When Sc8CoPd2 (C2/m) is calculated with DFT (r2SCAN), the PDOS(EF) of scandium 3d orbitals per eV per atom of Sc is 0.86, the PDOS(EF) of cobalt 3d orbitals per eV per atom of Co is 0.23 and the PDOS(EF) of palladium 4d orbitals per eV per atom of Pd is 0.12.

We ran DFT (r2SCAN) on Ta5VSn2 (P-4m2) and found that its occupation n_5p per Sn atom is 3.0 and its Sn 5p-band center vs. EF (occupied states) is -3.62 eV.

We ran r2SCAN+U on Sr2FeRuO6 (Fm-3m) and found that its net magnetization is 0.00 μB per atom.

When tricopper antimonide (P63/mmc) is calculated with DFT (r2SCAN), the PDOS(EF) of copper 3d orbitals per eV per atom of Cu is 0.075, the PDOS(EF) of antimony 5s orbitals per eV per atom of Sb is 0.069 and the PDOS(EF) of antimony 5p orbitals per eV per atom of Sb is 0.37.

When Ca2Ni3PtSi4 (P-4m2) is calculated with DFT (r2SCAN), the L* (CIELAB colour) is 79, the a* (CIELAB colour) is 1, the CIELAB b* is 9 and the chroma C* is 9.

When K2EuP4O12 (I-4) is calculated with DFT (r2SCAN), the magnitude of e²qQ/h at the Eu site is 13.1 MHz, the maximum europium nuclear quadrupole resonance (NQR) frequency is 3.93 MHz, the EFG Vzz (P) is -8.13 ×10²¹ V/m² and the (Vxx − Vyy)/Vzz at the P site is 0.60.

When Y2CSb (P63/mmc) is calculated with DFT (r2SCAN), the worst-axis resistivity scaling figure of merit ρ0 × λ is 412 ×10⁻¹⁶ Ω m².

We ran DFT (r2SCAN) on HfPt2 (Cmcm) and found that its modulus of elasticity in shear is 52.8 GPa, its modulus of elasticity in tension is 146 GPa, its Poisson coefficient is 0.38, its theoretical density is 18.4 g/cc, its bulk modulus is 198 GPa and its Ranganathan–Ostoja-Starzewski anisotropy index is 3.0.

We ran DFT (r2SCAN) on AlTa4S8 (P63/mmc) and found that its mean atomic volume is 17.9 Å^3/atom.

When Sr2EuI6 (C2/m) is calculated with hybrid DFT (HSE06), the calculated minimum vertical gap between the valence and conduction bands is 3.29 eV and the calculated band-gap energy (incl. SOC) is 3.03 eV.

When MgAg2Ga6 (P21/c) is calculated with DFT (r2SCAN), the ΔEf is 0.05 eV/atom.

We ran DFT (r2SCAN) on ordered Zr2.5Ti0.5Au (P-4m2) and found that its calculated band gap is 0.00 eV.

We ran r2SCAN+SOC on CuMg2GaS4 (I-42m) and found that its hole-band spin splitting is 0.00 meV and its conduction-band spin splitting is 0.00 meV.

We ran DFT (r2SCAN) on V3WRu2 (Cmmm) and found that its bulk modulus K is 269 GPa.

When Ca3Rh2Bi4 (C2/m) is calculated with r2SCAN+rVV10, the PDOS(EF) of calcium 3d orbitals per eV per atom of Ca is 0.21, the PDOS(EF) of rhodium 4d orbitals per eV per atom of Rh is 0.64, the PDOS(EF) of bismuth 6s orbitals per eV per atom of Bi is 0.033 and the PDOS(EF) of bismuth 6p orbitals per eV per atom of Bi is 0.38.

We ran r2SCAN+rVV10 on C8H5F3N2O (P-1) and found that its ΔE_hull is 266 meV per atom, its crystal binding energy relative to isolated atoms is 5.14 eV/atom and its theoretical density is 1.79 g/cc.

When CsRbHgBr4 (P21/m) is calculated with r2SCAN+rVV10, the Bader volume averaged over Cs sites is 40.3 Å3, the Bader volume averaged over Rb sites is 29.1 Å3, the Bader volume averaged over Hg sites is 25.1 Å3 and the Bader volume averaged over Br sites is 41.7 Å3.

When CaPt3AuB (P6/mmm) is calculated with DFT (r2SCAN), the reflectivity at 450 nm is 54 %, the reflectivity at 550 nm is 59 %, the reflectivity at 633 nm is 59 % and the reflectivity at 650 nm is 58 %.

When α-CrPO4-type SrCo2Fe(PO4)3 is calculated with r2SCAN+U, the electron effective mass along a is 20 m0 and the conduction-band effective mass along c is 35 m0.

We ran r2SCAN+U on BiMg30NiO32 (Pmmm) and found that its DOS effective mass md* of the conduction band is 0.52 m0, its effective density of states in the conduction band at 300 K is 9.5e+18 per cm³, its spacing of the two lowest conduction bands in the spin channel of the CBM is 0.55 eV, its E_CBM(opposite spin) − E_CBM is 0.01 eV, its effective hole mass for density of states calculations is 9.3 m0 and its effective density of states in the valence band at 300 K is 7.1e+20 per cm³.

We ran DFT (r2SCAN) on Nb6MnRu5 (Immm) and found that its Bader volume averaged over Nb sites is 13.7 Å3, its Bader volume averaged over Mn sites is 13.4 Å3 and its Bader volume averaged over Ru sites is 18.5 Å3.

We ran DFT (r2SCAN) on Y3Ti3Rh9Si2 (P-62m) and found that its Bader volume averaged over Y sites is 13.7 Å3, its Bader volume averaged over Ti sites is 10.0 Å3, its Bader volume averaged over Rh sites is 20.3 Å3 and its Bader volume averaged over Si sites is 10.7 Å3.

We ran DFT (r2SCAN) on SrS3 (P-421m) and found that its bulk/shear modulus ratio is 1.67, its longitudinal wave speed cL is 4.77 km/s, its sound velocity vT (shear mode) is 2.75 km/s, its average speed of sound is 3.06 km/s, its characteristic Debye temperature Θ is 322 K and its minimum phonon thermal conductivity is 0.72 W/(m K).

We ran DFT (r2SCAN) on LaFe2Al3 (P6/mmm) and found that its magnetisation μ0M is 0.60 T and its spin polarisation at the Fermi level is -50 %.